Computed values

* Cd4S3Se [Cm], (010) surface, 6.4 Å film: DFT (PBE) mean nearest-neighbor separation 2.517 Å, slab thickness between the outermost nuclei 4.715 Å, separation of the closest pair of atoms 2.465 Å
* wurtzite GaSb [P63mc], (11-20) surface, 4.3 Å film: DFT (PBEsol) mean nearest-neighbor separation 2.599 Å, slab thickness between the outermost nuclei 2.717 Å, separation of the closest pair of atoms 2.599 Å
* SrTaNO2 (010) [Pmc21, no. 26], 17.2 Å film: DFT (PBEsol) mean nearest-neighbor separation 2.043 Å, slab thickness between the outermost nuclei 16.32 Å, separation of the closest pair of atoms 1.787 Å
* HfSnSe2Te2 [Pm], sheet, 2 layers: PBE+D3(BJ) mean nearest-neighbor separation 2.744 Å, thickness between the outermost atoms 9.921 Å, average layer spacing d_avg 6.510 Å
* CuSbPCl [P3m1, no. 156], nanosheet, 3 layers: PBE+D3(BJ) mean nearest-neighbor separation 2.518 Å, thickness between the outermost atoms 18.07 Å, average layer spacing d_avg 6.992 Å
* B4 MgSe (10-10), 7.3 Å film: DFT (PBEsol) mean nearest-neighbor separation 2.497 Å, slab thickness between the outermost nuclei 5.370 Å, separation of the closest pair of atoms 2.460 Å
* NbWO4 (010) [Cmmm, no. 65], 7.1 Å film: DFT (PBE) mean nearest-neighbor separation 1.965 Å, slab thickness between the outermost nuclei 6.936 Å, separation of the closest pair of atoms 1.894 Å
* Ag2CuIn [P3m1], (11-20) surface, 7.4 Å film: DFT (PBEsol) mean nearest-neighbor separation 2.638 Å, slab thickness between the outermost nuclei 6.560 Å, separation of the closest pair of atoms 2.446 Å
* Al, slab cut parallel to the (111) plane, about 12 Å thick, with Sb for the outermost Al: DFT (PBE) mean nearest-neighbor separation 2.858 Å, thickness between the outermost atoms 10.46 Å, nearest-neighbor distance between a substituted site and the rest of the film 3.293 Å
* InAlSe3 (11-20) [R3c, no. 161], 13.3 Å film: DFT (PBEsol) mean nearest-neighbor separation 2.500 Å, slab thickness between the outermost nuclei 12.97 Å, separation of the closest pair of atoms 2.363 Å
* ε-InSe [P-6m2, no. 187], nanosheet, 1 layer: PBE+D3(BJ) mean nearest-neighbor separation 2.656 Å, thickness between the outermost atoms 5.385 Å, a-axis lattice constant 4.013 Å
* RbTlTe (010) [Pnma, no. 62], 7.7 Å film: DFT (PBEsol) mean nearest-neighbor separation 3.208 Å, slab thickness between the outermost nuclei 5.145 Å, separation of the closest pair of atoms 2.984 Å
* PtGe2 [Pnnm], (001) surface, 7.3 Å film: r2SCAN meta-GGA mean nearest-neighbor separation 2.460 Å, slab thickness between the outermost nuclei 5.729 Å, separation of the closest pair of atoms 2.426 Å
* Ni3Pd (100) [Pmmn, no. 59], 6.3 Å film: DFT (PBE) mean nearest-neighbor separation 2.519 Å, slab thickness between the outermost nuclei 4.324 Å, separation of the closest pair of atoms 2.499 Å
* rock-salt SnP (001), 22.4 Å film: DFT (PBE) mean nearest-neighbor separation 2.739 Å, slab thickness between the outermost nuclei 19.55 Å, separation of the closest pair of atoms 2.695 Å
* SnO2 (0001) [P3221, no. 154], 12.5 Å film: r2SCAN meta-GGA mean nearest-neighbor separation 1.952 Å, slab thickness between the outermost nuclei 9.762 Å, separation of the closest pair of atoms 1.916 Å